First-principles data

formula	symmetry	system	method	remark	ballistic conductance per width (Fermi level shifted by -0.2 eV) [G₀/nm]	ballistic conductance per width (Fermi level shifted by -0.1 eV) [G₀/nm]	ballistic conductance per width (Fermi level shifted by +0.1 eV) [G₀/nm]	ballistic conductance per width (Fermi level shifted by +0.2 eV) [G₀/nm]
Rh	Fm-3m	free-standing 1.21 nm thick (110) film, 9 atomic layers, with 9.8 O atoms/nm² adsorbed in an ordered layer on the top face, 300 K, current along [001]	PBEsol on rescaled r²SCAN geometries	not checked against measurements; functionals differ widely on its moments	17.8	17.7	19.7	21.1
Ir	#225	free-standing 1.09 nm thick (110) film, 8 atomic layers thick, top surface covered by an ordered fluorine overlayer at 9.5 atoms nm⁻², T = 300 K, current ∥ [001]	RPBE on rescaled r²SCAN geometries	not checked against measurements; functionals differ widely on its moments	11.7	10.9	11.7	11.2